r2SCAN+rVV10 predicts that Al/Ga co-doped Hf0.5Zr0.5O2 (3.12/3.12 cat.%, antipolar o-phase, Pbca) with 1.56% of its O sites vacant for charge balance (no applied stress, one SQS realization with cell contents Hf15Zr15AlGaO63) has a volume per cation of 33.00 Å^3.
r2SCAN+rVV10//rev-vdW-DF2 predicts that MoH2(ads) on Si-terminated MoSi2(112), tetragonal phase (remark: the same calculation in rev-vdW-DF2 missed its lab check) has a formation energy relative to Mo(s) and H2(g) of -0.46 eV.
DFT-LDA gives orthorhombic Pca2₁ HfO2 ((111) layer biaxially strained by +1%) (remark: not checked against measurements) an average clamped static dielectric constant of 21.9, a low-frequency dielectric constant along the growth direction at constant strain of 21.3, a tr(ε∞)/3 of 5.15, a long-axis (a) static dielectric constant, strain-clamped of 19.6, a static dielectric tensor component ε22 at constant strain of 24.5 and an εc at fixed strain (static, polar axis) of 21.7.
r2SCAN+rVV10 gives WZ Al0.67Sc0.33N(0001) between Ti-terminated TiB2(0001) plates with no voltage across them (8 cation planes thick, ordered alloy with zigzag chains of the rarer cation, AlB2-type TiB2 strained to fit the film, abrupt single-domain model, at the interface that the polarization points toward) (remark: not checked against measurements; the electrode is strained by up to 6.8%) a surface density of contacts between the film's Sc and the electrode's Ti of 25.3 per nm², a minimum distance between Sc in the film and Ti in the electrode of 2.88 Å, a mean contact distance between the film's scandium and the electrode's titanium atoms of 3.76 Å, a surface density of contacts between the film's Al and the electrode's Ti of 21.7 per nm², a minimum distance between Al in the film and Ti in the electrode of 3.03 Å and a mean contact distance between the film's aluminum and the electrode's titanium atoms of 3.05 Å.
r2SCAN+rVV10 gives Cu(111)-supported Pd4 cluster (lowest-energy flat-lying configuration) a minimum Pd-Pd interatomic distance in the cluster of 2.71 Å, a minimum distance to surface Cu atoms of 2.45 Å, a sum of the Bader charges of the cluster atoms of -0.67 e, a total Hirshfeld spin moment of the cluster of 0.0 Bohr magnetons and a cluster–support adhesion energy, E_adh (gas-phase cluster fixed in the adsorbed geometry as reference, positive for binding) of 9.69 eV.
DFT (r2SCAN) gives a magnesium–silicon defect pair (Mg_{Zn}–Si_{Ga}) in IGZO (space group P2/m) (Ga and Zn ordered in rows, charge +1, C1 symmetry, local vibrational mode: the 2nd highest of 4) a kinetic energy distribution (KED) fraction for the Si atom in the defect of 0.44, a mode kinetic energy fraction on O at 1.66 Å from the defect Si atom (higher value of 2 such neighbors) of 0.26 and a mode kinetic energy fraction on O at 1.66 Å from the defect Si atom (lower value of 2 such neighbors) of 0.24.
r2SCAN on r2SCAN+rVV10 geometries predicts that an unsupported 6-cation-layer HfO2 (101) slab cleaved from the tetragonal P42/nmc phase (indexed on a 3.6 × 3.6 × 5.2 Å cell, 1×2 cell, bare, doped with 2 La for Hf and 1 O vacancy per 89 Å² cell, dopants in the middle layers) (remark: not checked against measurements; the doped film is only metastable) has a La dopant formation energy with hexagonal La2O3 as source and monoclinic HfO2 as sink of 0.114 eV per La and a magnitude of the change in the vacuum-level step ΔE_vac due to doping of 0.11 eV.
PBEsol ΔSCF on HSE06 geometries gives a Si atom (bonded to 3 O at 1.61 to 1.62 Å and 1 Si at 2.43 Å; 1.3 Å from the defect's centre; 4.4 Å into the amorphous SiO2 from the interface) at an O vacancy (charge 0; 3.9 Å into the amorphous SiO2 from the interface) in a stack of SiO2/Si(001) (model 2) (remark: atoms' shifts narrowly missed their lab check; one small model of the interface; the frozen core made Si's shifts 12% too large in test molecules; includes this model's interface dipole) a BE(Si 2p) − mean BE(Si 2p inside defect-free Si) of 3.01 eV, a Si 2p core-level shift in the initial-state approximation, relative to the average for atoms inside the silicon in the absence of the defect of 1.13 eV and a final-state contribution to the Si 2p core-level shift relative to the mean line inside defect-free Si of 1.88 eV.
transition-state theory on HSE06-D3(BJ)//r2SCAN+rVV10 predicts that the reaction GeH3CH3(g) → GeH2CH3* + H* (dissociative adsorption) at two bonded surface atoms (bare Ge and bare Ge) on otherwise H-terminated Ge(110) (1.36 nm² supercell) (remark: r2SCAN+rVV10 missed its lab check on barriers) has a log10(rate/s⁻¹) per free site from the gas at 1 Torr, 300 °C of -0.4, a log10(rate/s⁻¹) per free site from the gas at 1 Torr, 400 °C of -0.1, a log10(rate/s⁻¹) per free site from the gas at 1 Torr, 500 °C of 0.2, a log10 of the surface reaction rate constant in s⁻¹, starting from the adsorbed state, at 300 °C of 5.6, a log10 of the surface reaction rate constant in s⁻¹, starting from the adsorbed state, at 400 °C of 6.6 and a log10 of the surface reaction rate constant in s⁻¹, starting from the adsorbed state, at 500 °C of 7.3.
harmonic transition-state theory on RPBE//rev-vdW-DF2 predicts that the cleavage of adsorbed CH3I into adsorbed CH3 and one I adatom on the Si-terminated (021) face of TiSi2 in the C49 structure (lattice constants ordered a < c < b) has a 200 °C forward rate constant, log10(k/s⁻¹) of 6.6, a 300 °C forward rate constant, log10(k/s⁻¹) of 7.7, a 400 °C forward rate constant, log10(k/s⁻¹) of 8.5, a log10(k_rev/s⁻¹) at 300 °C, per site at unit coverages of -7.1 and a common logarithm of the reaction probability per molecule striking the surface from the gas at 300 °C of -8.8.
DFT (r2SCAN) gives a carbon dopant on a silicon site in β-silicon nitride (net charge -2, off-centre C in the optimised geometry) a carbon–nitrogen separation (2 closest N atoms neighbouring C or its initial position) of 1.51 Å, a C–N stretching force constant for the 2 nearest N atoms among the neighbors of C and of its initial site of 9.5 eV/Å², an interatomic distance from C to its 3rd nearest N among the neighbours of C and of its original site of 1.53 Å, a stretching constant k(C–N) for the 3rd nearest N among atoms neighboring C or its starting site of 6.1 eV/Å², a closest C···Si contact distance among Si atoms adjacent to C or to its site before relaxation of 1.94 Å and a stretching constant k(C–Si) for the nearest Si among atoms neighboring C or its starting site of 9.7 eV/Å².
ωB97M-V/SMD//B3LYP-D4 with no outer waters and a literature proton hydration energy predicts that the aqueous equilibrium [Cu(OH)(H2O)5]⁺ ⇌ [Cu(OH)2(H2O)3] + H2O + H⁺ (remark: this method missed its lab check; the method's mean absolute error on like measurements is 4.1 log units) has a pKa (25 °C) of 7.1 and a standard Gibbs free energy of reaction at 25 °C of 40.4 kJ mol⁻¹.
a mean-field microkinetic model on optB88-vdW//rev-vdW-DF2 (worse than guessing on published processes) gives three-step thermal ALD of PtSi (Pt(CH3)2(CO)2/SiH4/H2) on the Si termination of PtSi(011) (axis convention b < a < c) (doses: 10 Pa for 2 s then 100 Pa for 10 s then 100 Pa for 10 s, with 5 s purges) (remark: this model missed its lab check; growth from the precursor alone may be false; the model has no sink for the precursor's carbon, so any that stays limits growth; saturation is unsure, as dense layers rebuild the surface; no growth of PtSi, with solid C favoured; that may be false, as this functional puts deposition too far uphill) a net number of Pt atoms deposited per unit area per cycle at 100 °C of 0.00 atoms/nm² and a net number of Si atoms deposited per unit area per cycle at 100 °C of 0.00 atoms/nm².
PBEsol + Landauer transport predicts that Mn on the Si site at the Σ11 (113)[1-10] symmetric tilt grain boundary of fluorite-structured CoSi2 (solute concentration per unit boundary area: 1.07 nm⁻²) (remark: the same calculation in r2SCAN missed its lab check on pure metals' clean boundaries; what a magnetic solute adds depends strongly on the functional; may not be converged) has a solute-induced increase in specific grain boundary resistance of -0.3 fΩ m², a RA product of 1.57 fΩ m², an electron reflection coefficient R (mean) of 56.0 % and a G/A (Landauer) of 0.3570 ×10¹⁵ S/m².
DFT (r2SCAN) predicts that the polar Pca2₁ phase of HfO2 with 3.12 cat.% Mg and compensating vacancies on 1.56% of O sites (film orientation (001), biaxial strain 0%, one Hf31MgO63 SQS, switching path: uniform, polar ↔ spacer layer swap) (remark: not checked against measurements) has a ferroelectric switching barrier of 48.1 meV per formula unit, an energy of the switched state referenced to the as-built state, dopants staying on the same sites of 17.2 meV per formula unit and a ferroelectric polarization Ps along c, half of the total reversal 2P_s of 49.2 μC cm⁻².
scalar-relativistic r2SCAN gives an isolated pair of neutral Co and Sb atoms (lowest electronic state found, spin-unrestricted) an expectation value of the total spin-squared operator S² at r = 0.3 Å of 0.00, an expectation value of the total spin-squared operator S² at r = 0.35 Å of 2.03, an expectation value of the total spin-squared operator S² at r = 0.4 Å of 0.00, an expectation value of the total spin-squared operator S² at r = 0.45 Å of 2.01, an expectation value of the total spin-squared operator S² at r = 0.5 Å of 2.01 and an expectation value of the total spin-squared operator S² at r = 0.6 Å of 2.01.